{"formula": "GeSiC2", "sg": "R3m, no. 160", "case": "at 4.5 gigapascals", "xc": "TASK", "density of states within about 0.2 eV of the Fermi energy [states/eV per atom]": 0.154}
{"formula": "GeSc2Te4", "sg": "R3m, no. 160", "xc": "DFT-r2SCAN", "density of states within about 0.2 eV of the Fermi energy [states/eV per atom]": 0.191}